Crystal & Space group & System & Method & Result \\
\hline
CoAgAl$_{5}$ & R3m, #160 & cell parameters taken from CoCuAl$_{5}$ & PBEsol+DMFT & highest long-lived on-site d-electron moment in the paramagnetic (PM) phase 0.319 Bohr magnetons; instantaneous d-shell moment (maximum over sites) 1.391 Bohr magnetons; quasi-particle mass in units of the bare band mass 1.380 \\
Ni$_{5}$LiP & P4/mmm, #123 & +4.5% strain along [110], no Poisson relaxation & PBEsol+DMFT & highest long-lived on-site d-electron moment in the paramagnetic (PM) phase 0.380 Bohr magnetons; instantaneous d-shell moment (maximum over sites) 1.001 Bohr magnetons; quasi-particle mass in units of the bare band mass 1.787 \\
ZnNi3S4 & P-43m & - & PBEsol+DMFT & highest long-lived on-site d-electron moment in the paramagnetic (PM) phase 0.186 Bohr magnetons; instantaneous d-shell moment (maximum over sites) 1.095 Bohr magnetons; quasi-particle mass in units of the bare band mass 1.435 \\
MnRuIrGa & R3m, #160 & - & PBEsol+DMFT & highest long-lived on-site d-electron moment in the paramagnetic (PM) phase 3.223 Bohr magnetons; instantaneous d-shell moment (maximum over sites) 3.462 Bohr magnetons \\
PtCo$_{3}$Ni & R3m, #160 & +0.75% axial strain in the [010] direction & PBEsol+DMFT & highest long-lived on-site d-electron moment in the paramagnetic (PM) phase 1.046 Bohr magnetons; instantaneous d-shell moment (maximum over sites) 1.714 Bohr magnetons; quasi-particle mass in units of the bare band mass 2.506 \\
NbMo2O6 & P42/mnm & +1.5% biaxial strain in the (100) plane & PBEsol+DMFT & highest long-lived on-site d-electron moment in the paramagnetic (PM) phase 0.386 Bohr magnetons; instantaneous d-shell moment (maximum over sites) 1.688 Bohr magnetons; quasi-particle mass in units of the bare band mass 1.554 \\
cubic PdS$_{2}$ & - & at 4 GPa & PBEsol+DMFT & highest long-lived on-site d-electron moment in the paramagnetic (PM) phase 0.111 Bohr magnetons; instantaneous d-shell moment (maximum over sites) 0.912 Bohr magnetons; quasi-particle mass in units of the bare band mass 1.136 \\
CoCu & Pmma, #51 & at 20 GPa & PBEsol+DMFT & highest long-lived on-site d-electron moment in the paramagnetic (PM) phase 0.839 Bohr magnetons; instantaneous d-shell moment (maximum over sites) 1.569 Bohr magnetons; quasi-particle mass in units of the bare band mass 2.303 \\
CoIrPt$_{4}$Al$_{8}$ & C2/m, #12 & - & PBEsol+DMFT & highest long-lived on-site d-electron moment in the paramagnetic (PM) phase 0.077 Bohr magnetons; instantaneous d-shell moment (maximum over sites) 1.356 Bohr magnetons; quasi-particle mass in units of the bare band mass 1.085 \\
Pt$_{2}$CoAl$_{3}$ & P4/mmm, #123 & - & PBEsol+DMFT & highest long-lived on-site d-electron moment in the paramagnetic (PM) phase 0.248 Bohr magnetons; instantaneous d-shell moment (maximum over sites) 1.323 Bohr magnetons; quasi-particle mass in units of the bare band mass 1.243 \\
Hf$_{4}$Ru$_{3}$Co & Pmmm, #47 & cell parameters taken from Hf$_{4}$Fe$_{3}$Co & PBEsol+DMFT & highest long-lived on-site d-electron moment in the paramagnetic (PM) phase 0.406 Bohr magnetons; instantaneous d-shell moment (maximum over sites) 1.458 Bohr magnetons; quasi-particle mass in units of the bare band mass 1.335 \\
Ir$_{2}$Co$_{8}$NiPt & C2, #5 & - & PBEsol+DMFT & highest long-lived on-site d-electron moment in the paramagnetic (PM) phase 0.846 Bohr magnetons; instantaneous d-shell moment (maximum over sites) 1.651 Bohr magnetons; quasi-particle mass in units of the bare band mass 2.040 \\